Simulation summary

Task: estimate the HSE06 hybrid DFT result for SnCu2MgS4 [P-42m, #111] (remark: doubtful: it includes the strain energy of another functional's geometry).
Answer: formation energy -0.71 eV per atom

Q: What does r2SCAN meta-GGA give for Al4NAs2Bi [I-4, #82] (remark: doubtful: the gap is so narrow that the bands may be crossed or inverted)?
A: The calculated band gap is 0.10 eV.

Task: estimate the r2SCAN meta-GGA result for Cd2Mg2STe3 [Cm, #8] (-1.2% biaxial strain in the (001) plane).
Answer: longest distance from S to its first shell of neighbours 2.595 Å and strain normal to the (001) plane 1.447 %

Q: What does HSE03 give for Sn2In3 [P-3m1, #164]?
A: The bulk modulus is 39 GPa.

Task: estimate the r2SCAN meta-GGA result for LiC2N2Br [C2/m, #12].
Answer: hole mass (harmonic mean over directions) 1.410 m_e

Task: estimate the PBEsol+U result for TiMnF6 [Fm-3m, #225] (+1% uniaxial strain along [111]).
Answer: volume 15.5 Å³ per atom

Q: What does DFT (PBEsol) give for Rh3Al [P4/mbm] (on the lattice of Pd3Al)?
A: The resistivity from phonons at 300 K (in the basal plane) is 26.61 μΩ cm, the resistivity from phonons at 300 K (along c) is 18.54 μΩ cm, the electron-phonon coupling constant λ is 0.378 and the electrons' mean free path at 300 K is 4.560 nm.

Q: What does r2SCAN meta-GGA give for Ba2YZrO6 [C2/m] (+2.4% biaxial strain in the (001) plane, other dimensions held) (remark: without LO-TO splitting)?
A: The highest zone-center phonon is 688 cm⁻¹.

Task: estimate the r²SCAN+rVV10 result for GaNiAs [F-43m, #216].
Answer: volume 15.1 Å³ per atom

Task: estimate the HISS result for CaMnF6 [R-3] (+1% biaxial strain in the (0001) plane).
Answer: magnetic moment 0.38 μB per atom

Q: What does DFT (PBEsol) give for SrCaAuP [F-43m]?
A: The volume is 23.7 Å³ per atom.

Q: What does DFT (PBEsol) give for Zn7CdS4Se4 [P3m1, #156] (remark: without LO-TO splitting)?
A: The highest zone-center phonon is 330 cm⁻¹.